Calculated properties

| crystal | space group | theory | result |
|---|---|---|---|
| hexagonal Mg₁₄NiSn | P-6m2 | r2SCAN meta-GGA | mean Bader charge (Ni) -3.70 e; mean Bader charge (Sn) -2.98 e |
| orthorhombic Pd₈PtSb₂ | Immm | r2SCAN meta-GGA | mean Bader charge (Pd) -0.13 e; mean Bader charge (Pt) -0.31 e; mean Bader charge (Sb) 0.69 e |